| compound | space group | case | theory | remark | result |
|---|---|---|---|---|---|
| Sr2LaNbN4 | Pmn21 | neutral N vacancy (site 2 of 3), 32-atom cell | DD-r2SCANH | - | theoretical widest gap near the Fermi level 0.890 eV; theoretical gap between filled and empty levels 0.868 eV; net spin moment of the cell 1 μB; largest spin moment on one atom 0.078 μB |
| Al₄CuAg | P3m1 | (112̄0) facet, 8.5 Å thick film | HSE06 hybrid DFT | - | theoretical band gap 0.0 eV |
| Mo₂Ta₂S₃Se₅ | P3m1 | neutral S-on-Mo antisite (site 1 of 2), 36-atom simulation cell | TASK | - | density of states within about 0.4 eV of the Fermi level 0.437 states/eV per atom |
| Co2PdNi | I-4m2 | (100) surface, 7.3 Å film | r2SCAN meta-GGA | - | net moment 1.3 μB per atom |
| NiCu₂SiO₅ | C2/m | - | r2SCAN meta-GGA | - | energy of formation -1.6 eV per atom |
| Ga₂Cu₄ZrSc | P6̄m2 | (112̄0) facet, 6.2 Å thick film | GGA-PBEsol | - | density of states within about 0.2 eV of the Fermi level 0.673 states/eV per atom |
| Mg₂GeO₄ | Pbam | (010) facet, 9.0 Å thick film | DFT-LDA | - | electron affinity 3.3 eV |
| Sc₃As₂S | Immm | (010) facet, 10.7 Å thick film | HSE06 hybrid DFT | doubtful | density of states within about 0.2 eV of the Fermi level 0.210 states/eV per atom |
| MgSc3Ru2 | P4/mmm | (110) surface, 9.1 Å film | HISS | doubtful: it includes the strain energy of another functional's geometry | surface energy 1.8 J/m² |
| BaO₆Cl₂ | Fdd2 | Se atom occupying a Cl lattice site, 1 in every 8 substituted | HSE06 hybrid DFT | - | theoretical widest gap near the Fermi level 4.846 eV; theoretical gap between filled and empty levels 2.338 eV; net spin moment of the cell 1 μB; largest spin moment on one atom 0.219 μB |
| Cu₂NiCo | R3m | (112̄0) facet, 7.4 Å thick film | DFT-LDA | - | theoretical band gap 0.0 eV |
| Sn₃P₄ | R3̄m | (112̄0) facet, 8.2 Å thick film | HISS | - | electron affinity 4.7 eV |
| RaO | P6₃/mmc | (112̄0) facet, 3.9 Å thick film | HSE06 hybrid DFT | - | electron affinity 0.9 eV |
| Mg4LaZn8 | C2/m | Cd substituting for Mg, 1 in 8 | vdW-DF | doubtful: it includes the strain energy of another functional's geometry | substitution energy 0.1 eV |
| Cs4Au2AsSb | Amm2 | - | r2SCAN0 | - | theoretical widest gap near the Fermi level 2.387 eV; theoretical gap between filled and empty levels 2.387 eV |
| GaAg₂PdY₄ | R3̄m | - | GGA-PBEsol | - | density of states within about 0.4 eV of the Fermi level 0.684 states/eV per atom |
| TaHf₂Se₄Te₂ | P3m1 | neutral Se vacancy (site 3 of 4), 36-atom simulation cell | rVV10 | - | density of states within about 0.4 eV of the Fermi level 0.444 states/eV per atom |
| InYSe₃ | R3c | (112̄0) facet, 3.5 Å thick film | r2SCAN meta-GGA | doubtful: it includes the strain energy of another functional's geometry | surface energy 0.6 J/m² |
| Hf4TiN5 | I4/m | (001) surface, 8.9 Å film | r2SCAN meta-GGA | - | mean distance to the nearest neighbour 2.129 Å; distance between the film's outermost nuclei 6.840 Å; shortest distance between two atoms 1.995 Å |
| Y₆SbP₂Se₃ | P1̄ | Cl atom occupying a P lattice site, 1 in every 6 substituted | r2SCAN meta-GGA | - | density of states within about 0.4 eV of the Fermi level 0.350 states/eV per atom |
| Mg3Se2Te | Cc | As substituting for Se (site 1 of 2), 1 in 16 | SOGGA11-X | - | theoretical gap between filled and empty levels 2.717 eV; net spin moment of the cell 1 μB; largest spin moment on one atom 0.342 μB |
| Ti₁₂C₃ON₂ | Cmm2 | - | GGA-PBEsol | - | energy of formation -1.2 eV per atom |
| AlRu₃Ta₂ | P4/mmm | - | PET-MAD-S 1.6 (machine-learned potential) | - | energy of formation -0.6 eV per atom |
| V₄SiSb₂ | I4/mcm | (101) facet, 6.3 Å thick film | WC | - | density of states within about 0.2 eV of the Fermi level 1.038 states/eV per atom |